Simulation summary

Calculations on a MgV₂O₆(001) slab in C2/c, monoclinic (10.8 Å film) with r2SCAN+rVV10 yield an E_vac − E_VBM of 8.56 eV.

With PBEsol, we obtain for a Ba₂YNbO₆(110) slab in Fm3̄m, cubic (5.9 Å film) an E_vac − E_VBM of 5.07 eV.

Calculations on an ordered MgSe₀.₅Te₀.₅(112̄0) slab in P3m1, trigonal (11.0 Å film) with HSE06 yield an E_vac − E_VBM of 6.36 eV.

With mTASK, we obtain for a Mg₂HfO₄(100) slab in C2/m, monoclinic (15.8 Å film) an E_vac − E_VBM of 6.24 eV.

With r2SCAN, we obtain for a ZnCN₂(101̄0) slab in R3̄m, rhombohedral (9.3 Å film) an E_vac − E_VBM of 5.11 eV.

With HSE06, we obtain for a sheet of ScSiSe3 an E_vac − E_VBM of 6.80 eV.

With HSE06, we obtain for the (100) surface of KGdPdO3 in C2/m (18.8 Å film) an E_vac − E_VBM of 4.23 eV.

Calculations on the (11-20) surface of LiLuTe2 in P-3m1 (8.4 Å film) with HSEsol yield an E_vac − E_VBM of 5.85 eV.

Calculations on a Ga₂Al₂AsSb₃(010) slab in Cm, monoclinic (4.3 Å film) with rMS-RPBEl yield an E_vac − E_VBM of 5.07 eV.

Calculations on the (100) surface of La2FeAlO6 in I4/m (10.8 Å film) with WC (remark: not the ground state) yield an E_vac − E_VBM of 4.81 eV.

With rVV10, we obtain for a two-dimensional crystal of WTe₂ in P6̄m2, hexagonal (1 layer) an E_vac − E_VBM of 4.82 eV.

With r2SCAN, we obtain for a (110)-oriented film of MgC₂ (about 14 Å thick) an E_vac − E_VBM of 6.61 eV.

With vdW-DF3-opt2, we obtain for an AlSiO₃(101̄0) slab in P3̄1m, trigonal (8.2 Å film) an E_vac − E_VBM of 6.12 eV.

With PBEsol+SOC, we obtain for an InAl₂AsSb₂(010) slab in Imm2, orthorhombic (12.9 Å film) an E_vac − E_VBM of 4.83 eV.

With r2SCAN+SOC, we obtain for a HfZrN₂O(100) slab in I4mm, tetragonal (8.0 Å film) an E_vac − E_VBM of 4.92 eV.

With HSE06+D3(BJ), we obtain for a two-dimensional crystal of UB₂O₆ in C2/c, monoclinic (2 layers) an E_vac − E_VBM of 9.28 eV.

Calculations on an AgMnBr₃(110) slab in C2/m, monoclinic (11.5 Å film) with r2SCAN yield an E_vac − E_VBM of 6.76 eV.

Calculations on a two-dimensional crystal of Hf₃Zr₂S₉Te in Cm, monoclinic (2 layers) with r2SCAN+rVV10 (remark: doubtful) yield an E_vac − E_VBM of 5.50 eV.

Calculations on a SrVO₃(010) slab in P2₁/m, monoclinic (7.9 Å film) with HSEsol yield an E_vac − E_VBM of 4.62 eV.

Calculations on a Ba₂Se₃(010) slab in P1̄, triclinic (4.9 Å film) with HSE06 yield an E_vac − E_VBM of 4.59 eV.

With revTPSS, we obtain for a sheet of BSe in Fmm2 (4 layers) an E_vac − E_VBM of 5.32 eV.

Calculations on the (100) surface of BaGaAlTe4 in P4/nbm (8.4 Å film) with PBEsol yield an E_vac − E_VBM of 5.45 eV.

With r2SCAN+D3(BJ)-ATM, we obtain for a TiSi₃C₄(010) slab in Cm, monoclinic (4.7 Å film) an E_vac − E_VBM of 4.83 eV.

With r2SCAN+D4, we obtain for a NaO(112̄0) slab in P6₃/mmc, hexagonal (5.5 Å film) an E_vac − E_VBM of 3.40 eV.